Calculated properties

Within HSE, InAl2B2As5 (010) in Cm, No. 8 (d_slab = 5.6 Å) is found to have a mean nearest-neighbor separation of 2.230 Å, a slab thickness d between the centres of the outermost atoms of 4.626 Å and a shortest interatomic distance d_min of 2.019 Å.

Within PBE0, BeCu2SnTe4 in I-4 is found to have a calculated largest Eg near the Fermi energy of 1.563 eV and a calculated energy of the lowest unoccupied state relative to the highest occupied state of 1.563 eV.

Within r²SCAN, a neutral Ba vacancy (site 1 of 2) in Ba3YNb2O9 in P-3m1 (30-atom cell, from the pure elements) is found to have an energy of formation of 3.4 eV.

V_Mo^0 (next to 1 Mo and 7 Ta) in Ta13Mo3 in Amm2, No. 38 (in the tantalum-rich limit, using a cell of 32 atoms) was studied in HSE (remark: doubtful: it includes the strain energy of another functional's geometry), where its energy of formation equals 3.2 eV.

O_i^0 in CaCdI4 in C2/m, No. 12 (36-atom cell, μi = μi(pure element)) was studied in r²SCAN+D4, where its energy of formation equals -0.4 eV.

The (10-11) surface of BaCa2P2 in P-3m1 (7.2 Å film) was studied in optB88-vdW, where its conduction band minimum below the vacuum level equals 1.8 eV.

Sc2AsSb in C2/m, No. 12 was studied in HSE, where its calculated band gap equals 0.0 eV.

La2Sc2Bi2P in I4/mmm, No. 139 was studied in optPBE-vdW, where its density of electronic states g(E) within roughly 0.4 eV on either side of the Fermi level equals 0.964 states/eV per atom.

Within PET-OMat-S (machine-learned potential), HfZrPtAu in P4mm, No. 99 is found to have a compression modulus of 131 GPa.

V_Ni^0 in Fe3PtPd2Ni2 in Cm, No. 8 (32-atom cell, μi = μi(pure element)) was studied in SevenNet-0 (machine-learned potential), where its energy of formation equals 1.1 eV.

Within HSE, Ta2MoO6 (001) in P42/mnm, No. 136 (d_slab = 17.0 Å) (remark: doubtful: the cell isn't fully relaxed) is found to have an E_vac − EF of 3.5 eV.

Within GGA-PBEsol, Ti2Ta2C3 (001) in C2/m, No. 12 (d_slab = 10.4 Å) is found to have a surface formation energy of 2.5 J/m2.

Within r²SCAN-L, V_Ta^0 (6-fold site) in Ti3Ta3C4Si2 in P-3m1, No. 164 (48-atom cell, μi = μi(pure element)) (remark: doubtful: it includes the strain energy of another functional's geometry) is found to have an energy of formation of 5.2 eV.

Within r²SCAN+D3(BJ)+SOC, the (100) surface of perovskite SrHfS3 in Pnma (7.0 Å film) is found to have a conduction band minimum below the vacuum level of 3.9 eV.

Within HSE, Pb7S5Se2 (110) in P-1, No. 2 (d_slab = 8.2 Å) is found to have a VBM depth below vacuum of 5.1 eV.

YHf4Ru5 (110) in P4/mmm, No. 123 (d_slab = 4.6 Å) was studied in HSE, where its density of electronic states g(E) within roughly 0.2 eV on either side of the Fermi level equals 0.674 states/eV per atom.

Within LDA, Ge_Ga in Ti3GaC in R-3m, No. 166 (1 out of 7) is found to have a density of electronic states g(E) within roughly 0.4 eV on either side of the Fermi level of 0.721 states/eV per atom.

Vanadium substituting for Au in fluorite-type AuAl2 (1 out of 8) was studied in r²SCAN, where its density of electronic states g(E) within roughly 0.4 eV on either side of the Fermi level equals 0.379 states/eV per atom.

Experimentally, ZnN2O6 (Pa-3) has a formation enthalpy of -483.7 kJ/mol (298 K). ZnN2O6 in Pa-3, No. 205 was studied in MACE-MPA-0 (machine-learned potential), where its E_form equals -0.7 eV/atom.

V_Mg^0 in Na2MgZrSe4 in P2/m, No. 10 (32-atom host supercell) was studied in GGA-PBEsol, where its total spin moment per cell equals 0.051 Bohr magnetons and its highest spin magnetic moment among all atomic sites equals 0.006 Bohr magnetons.

Within HSE, Sc3Mo4 (100) in I4/mmm, No. 139 (d_slab = 7.9 Å) is found to have a density of electronic states g(E) within roughly 0.2 eV on either side of the Fermi level of 0.895 states/eV per atom.

Cd substituting for Ga (next to 6 Ga, 1 Pd and 7 Ru) in Ru5PdGa6 in C2/m (1 in 12) was studied in optPBE-vdW, where its density of electronic states g(E) within roughly 0.4 eV on either side of the Fermi level equals 0.716 states/eV per atom.

Within GGA-PBEsol, LiCu2TaSe2S2 in P2 is found to have a density ρ of 4.812 g cm⁻³, a mean nearest-neighbor separation of 2.355 Å, an a of 5.518 Å, a length of lattice vector b of 5.519 Å, a c lattice constant of 6.090 Å and a ∠(a, c) of the conventional cell of 92.59 °.

The (010) surface of GaAl4AsSb4 in Imm2 (10.7 Å film) was studied in HSE, where its VBM depth below vacuum equals 5.2 eV.

Within HSE, Y2Sc3GaN6 in C2/m is found to have a shortest interatomic distance d_min of 2.169 Å.

Y_i^0 in Y3Sc3In2N8 in Pm, No. 6 (32-atom host supercell) was studied in HSE, where its calculated largest Eg near the Fermi energy equals 1.575 eV and its calculated energy of the lowest unoccupied state relative to the highest occupied state equals 0.000 eV.

Within GGA-PBEsol, Ga3Al2P5 (100) in C2, No. 5 (d_slab = 12.9 Å) is found to have a VBM depth below vacuum of 5.0 eV.

CaCuAs in P-6m2, No. 187 was studied in SevenNet-0 (machine-learned potential), where its Hill-averaged shear modulus GH equals 24.65 GPa, its Hill Young's modulus EH equals 65.80 GPa, its elastic stiffness coefficient c11 equals 133.7 GPa, its elastic stiffness coefficient c12 equals 75.28 GPa, its elastic stiffness coefficient c13 equals 35.17 GPa and its elastic stiffness coefficient c33 equals 78.71 GPa.

Within r²SCAN+SOC, WIr2Al in P4/mmm, No. 123 (remark: doubtful: it includes the strain energy of another functional's geometry) is found to have an E_form of -0.6 eV/atom.

Zr4NbN4 (100) in I4/m, No. 87 (d_slab = 14.1 Å) was studied in BLYP (remark: doubtful: it includes the strain energy of another functional's geometry), where its surface formation energy equals 1.6 J/m2.

The (100) surface of Co3Pt2Ni4 in C2/m (11.4 Å film) was studied in r²SCAN (remark: doubtful: it includes the strain energy of another functional's geometry), where its surface formation energy equals 2.3 J/m2.

Within LDA, a neutral Te-on-P antisite in UPTe in I4/mmm (30-atom cell) is found to have a density of electronic states g(E) within roughly 0.4 eV on either side of the Fermi level of 2.120 states/eV per atom, a near-EF spin polarization of 62.95 %, a total spin moment per cell of 15.74 Bohr magnetons and a highest spin magnetic moment among all atomic sites of 1.491 Bohr magnetons.